{"formula": "bare Cu(111) slab", "case": "C atom (in C2H6N; bonded to 3 H and N; one of 2 alike) of the adsorbed product of the step Ti(NMe2)4 → Ti(NMe2)3* + NMe2*, at a coverage of 1.14/nm²", "xc": "PBEsol ΔSCF on r²SCAN+rVV10 geometries", "remark": "not checked against measurements; the product may have lower forms", "core-level C 1s binding-energy shift (relative to C bonded to 3 H and N in gaseous Ti(NMe2)4, a mean over 8 such atoms, after adding the adsorbate-free surface's work function) [eV]": -0.79}
{"formula": "amorphous Ga2O3", "case": "O atom (bonded to 3 Ga; 2.68 Å from the defect) at interstitial H (charge -1; as H on metal; nearest metals Ga at 1.7 Å, Ga at 1.9 Å, Ga at 2.8 Å, Ga at 3.2 Å and Ga at 3.3 Å)", "xc": "LAK on r²SCAN geometries", "remark": "such values missed their lab check; a learned potential made the glass; usually not the lowest form at this charge", "NQCC C_Q for ¹⁷O [MHz]": 4.41}
{"formula": "N at the coincidence interface of Ir(111) with N-terminated WC-type TaN(0001)", "case": "1 solute per 1.02 nm², 16:13 surface unit cell match, twist angle 13.9°, TaN strain 2.7% and 2.7%", "xc": "RPBE", "remark": "not checked against measurements; an idealized interface, with no sites tried inside the TaN", "impurity segregation energy at the preferred site with respect to an interstitial position in bulk Ir (negative = exothermic) [eV]": -1.49}
{"formula": "α-cristobalite SiO2(101) at 4.9 NH2/nm²", "case": "etch step (*O)3SiF + H2O(g) → (*O)2SiF(OH) + *OH (H2O breaking the Si-O back bond), in-plane cell area of 1.63 nm²", "xc": "transition-state theory on RPBE//r²SCAN+rVV10", "remark": "r2SCAN+rVV10 missed its lab check on barriers; the surface is metastable, as it has a lower form", "log10 reaction rate (s⁻¹ per free site, from gas, 1 Torr, 25 °C)": -21.2, "log10 reaction rate (s⁻¹ per free site, from gas, 1 Torr, 250 °C)": -11.5, "log10 reaction rate (s⁻¹ per free site, from gas, 1 Torr, 600 °C)": -6.2, "log₁₀ of the surface reaction rate constant k (s⁻¹) from the adsorbed state at 25 °C": -13.4}
{"formula": "bare Mo(110)", "case": "C atom (bonded to H, 2 C and Ru; one of 5 alike) of intact adsorbed RuCp2, coverage 0.89 per nm²", "xc": "PBEsol ΔSCF on r²SCAN+rVV10 geometries", "remark": "its lab check passed, but had no case like this; partly dissociated, with a bond stretched by over 18%", "E_B(C 1s) (E_F = 0, calibrated to one experimental line) [eV]": 284.73}
{"formula": "rearranged form of bare monoclinic HfO2(001), then modified (added HCl: 0.9 per nm²)", "case": "recoil ejection of Cl from the surface, single trajectory, Cl bonded to 2 Hf atoms of the slab and 0.86 Å lower than the highest atom, given 6.909 eV of kinetic energy along the outward normal, 1.06 nm² supercell, T = 0 K", "xc": "r²SCAN molecular dynamics", "remark": "the fragment may still share charge with the slab where its flight was stopped", "force on chlorine directed back towards the surface at 77.71 fs [eV/Å]": 0.91, "force on chlorine directed back towards the surface at 94.21 fs [eV/Å]": 0.55}
{"formula": "In-Ga-Zn oxide (amorphous, 5:1:3 metal atomic ratio)", "case": "O atom (neighbours In at 2.12 Å (which has 6 O), In at 2.24 Å (6 O), In at 2.24 Å (6 O), Zn at 2.48 Å (5 O)), quenched sample no. 6, free of defects, convolved with a 1 eV broadening function, energies calibrated on the observed peak of ZnO", "xc": "r²SCAN with a full core hole", "remark": "not checked against measurements; a learned potential made the glass", "oxygen K-edge photoabsorption cross section at peak 1 of 4 [Mb]": 1.16, "peak absorption cross section at the oxygen K edge (2nd peak out of 4) [Mb]": 0.63, "O K-edge XANES peak cross-section (peak 3 of 4) [Mb]": 0.64, "oxygen K-edge X-ray absorption cross section at peak 4 of 4 [Mb]": 0.38}
{"formula": "OsAl", "sg": "Pm-3m", "xc": "RPBE on rescaled r²SCAN geometries", "remark": "not checked against measurements", "ballistic conductance per cross-sectional area of the bulk crystal for [1-21] transport at room temperature [×10¹⁵ S/m²]": 1.34}
{"formula": "WC", "sg": "P-6m2", "case": "interstitial Cr", "xc": "RPBE on r²SCAN geometries", "remark": "not checked against measurements", "solution energy of Cr relative to bulk Cr [eV]": 7.53}
{"formula": "Ti vacancy on Si/Ti-terminated C54 TiSi2(100)", "case": "ideal (unreconstructed) surface, lattice constants in order a < b < c", "xc": "r²SCAN", "remark": "this method missed its lab check on pure metals' adatoms; a lower path may exist; may depend on the cell's size; may not be converged with the cell's size; this ideal face wouldn't be stable in equilibrium", "diffusion barrier E_m along [0-11] [eV]": 0.83, "barrier height for diffusion in the [0-11] direction (lowest metastable state on the path taken as zero) [eV]": 0.67}
{"formula": "In-Ga-Zn oxide (amorphous, 2:1:2 metal atomic ratio)", "case": "hydroxyl's H at interstitial H (charge +1)", "xc": "r²SCAN", "remark": "such values missed their lab check, which had only other elements; a learned potential made the glass; some sites aren't minima in HSE06; some sites include a lasting rearrangement of the glass", "mean magnitude of the ²H quadrupolar coupling constant C_Q over 28 sites [MHz]": 0.228, "smallest ²H NMR quadrupolar coupling magnitude C_Q in a set of 28 sites [MHz]": 0.131, "max abs(C_Q) for ²H over 28 sites [MHz]": 0.299, "site-to-site variation in the absolute ²H quadrupole coupling constant C_Q (1σ, 28 sites) [MHz]": 0.045, "size of the quadrupole coupling C_Q of ²H, mean over the 4 sites where its O is bonded to 2 In [MHz]": 0.239, "site-averaged ²H NMR quadrupolar coupling magnitude C_Q (3 sites whose oxygen is bonded to 2 indium and 1 gallium neighbours) [MHz]": 0.170}
{"formula": "extra Sr atom in phosphosilicate glass with one P to eight Si", "case": "charge q = +2, average of all cells", "xc": "DD-PBE0 on r²SCAN geometries", "remark": "not checked against measurements; the glass is a bond-switching model", "ΔE‡ for 10 Å migration from the lowest-energy site [eV]": 1.99}
{"formula": "an intermediate of the gas-phase insertion HfCl4 + SiHCl → Hf(SiHCl2)Cl3", "case": "singlet, with both the old and the new bonds, off the path", "xc": "PW6B95-D3(BJ)//ωB97X-D3(BJ)", "remark": "not checked against measurements", "enthalpy relative to the separated reactants at 298 K [kJ/mol]": -112.1}
{"formula": "NiSi(010) surface step CH3C(CH2)NC(CH2)NCH(CH2)CH2(ad) → CH2CH(CH2)NC(CH2)NC(CH2)CH2(ad) + H(ad) (Ni/Si-terminated, cell edges b < a < c)", "xc": "harmonic transition-state theory on r²SCAN+rVV10//rev-vdW-DF2", "remark": "the same calculation in rev-vdW-DF2 missed its lab check on barriers", "log10(k_f/s⁻¹) at 200 °C": 6.0, "log10(k_f/s⁻¹) at 300 °C": 7.0, "log10(k_f/s⁻¹) at 400 °C": 7.7, "base-10 logarithm of the per-site reverse rate constant in s⁻¹ at 300 °C and unit coverages": 4.7}
{"formula": "InGaZnO4 (amorphous, quench rate = 270 K/ps)", "case": "O atom (of a hydroxyl; neighbours Zn at 2.04 Å (which has 5 O), In at 2.22 Å (6 O); H at 0.972 Å; 0.97 Å from the defect) at interstitial H (charge +1; as a hydroxyl; nearest metals Zn at 2.5 Å, Ga at 2.6 Å, In at 2.6 Å, Zn at 2.9 Å and In at 3.1 Å)", "xc": "LAK with a full core hole on r²SCAN geometries", "remark": "such values missed their lab check; a learned potential made the glass", "O K-edge absorption onset shift relative to the same atom without the defect [eV]": 1.27, "shift in the center of gravity of the O K-edge absorption relative to the same atom without the defect [eV]": 0.86}
{"formula": "GaN", "case": "Mn-on-Ga substitution complexed with an As-on-N substitution, charge-state-specific ground-state geometry", "xc": "HSE06", "remark": "not checked against measurements", "(0/+) defect level above the top of the valence band [eV]": 1.14, "shift per unit pressure of the (+1/0) defect level measured from the valence band edge, E_T − E_V [meV/GPa]": 10, "pressure coefficient of the depth of the (+1/0) charge transition level below the conduction band edge [meV/GPa]": 28}
{"formula": "O vacancy near the interface of SiO2 on Si3N4 (model 2)", "case": "0.6 Å deep in the a-SiO2 layer measured from interface 1, bonded to 2 Si", "xc": "r²SCAN", "remark": "one site in one model; a metastable level in HSE06; the same calculation in HSE06 missed its lab check", "ε(+2/+1) − E_VBM, a-Si3N4 [eV]": 0.12, "ε(+1/0) − E_VBM, a-Si3N4 [eV]": 0.08}
{"formula": "aqueous [Y(C4H5O6)(H2O)6]²⁺ ion", "case": "dodecahedral, singlet, ligand bound by 1 alcohol OH and 1 carboxyl O, protonated at alcohol O, carboxyl O and coordinated alcohol O; ligand, in any protonation state: L-tartrate", "xc": "B3LYP-D4/C-PCM with no outer waters", "r(Y–O_carboxyl) [Å]": 2.314, "bond length between Y and the ligand's alcohol OH [Å]": 2.402, "r_min(Y–O_water) [Å]": 2.385, "longest Y–water bond distance [Å]": 2.421}
{"formula": "atomic N adsorbate on the Al-terminated Al3Ta (110) facet", "case": "weakest-bound of 3 N_ads per cell (4.3 nm⁻²), lowest-energy site, the rest coadsorbed", "xc": "rev-vdW-DF2", "height of the nitrogen atom over the uppermost atoms of the pristine surface [Å]": 0.10, "N–Al NN distance [Å]": 1.87, "N–Ta NN distance [Å]": 2.12, "distance from N to its nearest N neighbor in the adlayer [Å]": 3.15, "atoms-in-molecules (AIM) charge of nitrogen [e]": -2.20}
{"formula": "Si", "case": "Cr interstitial defect complexed with a Sn substitutional, charge +1, spin 5/2, about C2v symmetry, nucleus: Si with 4 Si at 2.33 to 2.42 Å and 1 Cr at 2.48 Å, 2.48 Å from the atom with the most spin, mean of 2 alike", "xc": "PBEsol on HSE06 geometries", "remark": "the isotropic part lacks core polarization", "isotropic hyperfine constant a(²⁹Si) [MHz]": 4.05, "anisotropic ²⁹Si hyperfine constant b (A∥ = a + 2b) [MHz]": 1.08}
{"formula": "cubic Y2O3", "sg": "Ia-3", "case": "Si-on-Y substitution complexed with a F-on-O substitution, defect charge +2, Y site with CN = 6, host d(Y–O) = 2.25–2.33 Å", "xc": "r²SCAN", "net Bader charge of one oxygen atom located 1.8 Å from the centre of the defect [e]": -1.59, "mean Bader charge on 2 O atoms at 1.9 Å from the defect centre [e]": -1.58, "net Bader charge of one yttrium atom located 2.6 Å from the centre of the defect [e]": 2.22, "mean Bader charge on 2 Y atoms at 2.7 Å from the defect centre [e]": 2.21, "net Bader charge of one oxygen atom located 3.2 Å from the centre of the defect [e]": -1.59, "net Bader charge of one oxygen atom located 3.4 Å from the centre of the defect [e]": -1.46}
{"formula": "polar o-Hf0.5Zr0.5O2 co-doped with cation-site La (3.12%) and anion-site H (1.56%)", "case": "zero stress, single Zr16Hf15LaO63H SQS, single domain, axis 1 ∥ long axis, axis 3 ∥ P (fluorite reference)", "xc": "LDA", "remark": "not checked against measurements", "piezo coefficient d33 [pm/V]": -3.2, "piezo coefficient d31 [pm/V]": -1.1, "piezo coefficient d32 [pm/V]": -2.3, "piezo coefficient d15 [pm/V]": -1.8, "piezo coefficient d24 [pm/V]": 7.8, "clamped-film piezoelectric coefficient d33,f along c [pm/V]": -4.39}
{"formula": "Ru(chd)(CO)3 adsorbed on Al-terminated RuAl(100) precovered with 22.3 Ru per nm²", "case": "1.61 nm² cell, chd: 1,3-cyclohexadiene", "xc": "optB88-vdW//rev-vdW-DF2", "remark": "the same calculation in rev-vdW-DF2 missed its lab check on clean surfaces; the surface itself rearranges; the layer rearranges into a higher form than its reference, and a lower one may exist; an adsorbate's ring lies on the surface, and has nearly left its metal; it may split as it lands; the search may have missed a lower arrangement of the layer; it binds differently on the clean surface", "adsorption energy relative to that on the clean surface (positive = destabilized) [eV]": -3.71}
{"formula": "hafnon (HfSiO4)", "case": "Mn-on-Hf substitution, charge +1, spin 2, about Cs symmetry, nucleus: O with 1 Si at 1.57 Å and 1 Hf at 2.07 Å, 2.74 Å from the atom with the most spin", "xc": "HSE06", "remark": "the ground state is unsure", "p-projected spin magnetization within the atom's PAW sphere [electrons]": 0.109}